Computed values

* Cs2MgZnAg2S4 (space group C222): PBEsol V/N 25.9 Å3/atom
* MoNbSeTe3 (space group P3m1): SOGGA (remark: doubtful: it includes the strain energy of another functional's geometry) enthalpy of formation -0.44 eV/atom
* CaIn2Pb (space group P4/mmm): sX-LDA theoretical E_g 0.00 eV
* Hg3Zn4Te7 (space group R3m): BEEF-vdW V/N 33.6 Å3/atom